At the CCSD(T)//ωB97X-D3(BJ) level, gaseous GeHBr3 (name: tribromogermane) shows a vertical ionization energy of 10.79 eV.
At the B2GP-PLYP-D3(BJ)//ωB97X-D3(BJ) level, gaseous ZrCl (name: zirconium monochloride) (remark: a ground state's spin is unsure) shows a vertical ionization energy of 6.58 eV.